Simulation summary

Q: What does DFT-PBE give for a nanosheet of PbSnGeTe<sub>4</sub> (remark: doubtful: the average over energy may be far from the value at the Fermi level itself, and can even change the other way)?
A: The density of states within about 0.2 eV of the Fermi level is 0.517 states/eV per atom.

Task: estimate the DFT-PBE result for LaPt<sub>2</sub>GeSi in No. 25 (+4.5% (100) biaxial strain, out-of-plane dimension fixed).
Answer: density of states within about 0.2 eV of the Fermi level 0.577 states/eV per atom, energy relative to the unstrained cell 65.37 meV/atom and mean in-plane stress, positive in tension 10.48 GPa

Task: estimate the DFT-r2SCAN result for AuGaSTe in No. 69 (lattice parameters set to InGaSTe values).
Answer: density of states within about 0.2 eV of the Fermi level 0.967 states/eV per atom

Task: estimate the PBEsol+SOC result for SiGe in No. 119.
Answer: density of states within about 0.2 eV of the Fermi level 0.377 states/eV per atom and mean Fermi velocity 13.30 10⁵ m/s

Task: estimate the DFT-PBE result for ZrTiSi2 in Pmmm (at 6 GPa).
Answer: density of states within about 0.2 eV of the Fermi level 0.512 states/eV per atom and mean Fermi velocity 4.892 10⁵ m/s

Q: What does DFT-r2SCAN give for MnFe3 in P4/mmm?
A: The density of states within about 0.2 eV of the Fermi level is 0.602 states/eV per atom, the mean Fermi velocity is 3.255 10⁵ m/s, the spin polarisation near the Fermi level is 26.36 % and the largest spin moment on one atom is 2.545 μB.

Q: What does DFT-r2SCAN give for Hf<sub>2</sub>TaS<sub>5</sub>Se in No. 8?
A: The density of states within about 0.2 eV of the Fermi level is 0.281 states/eV per atom.

Q: What does DFT-PBEsol give for the zirconium ruthenium silicide ZrRuSi in No. 189?
A: The density of states within about 0.2 eV of the Fermi level is 0.464 states/eV per atom.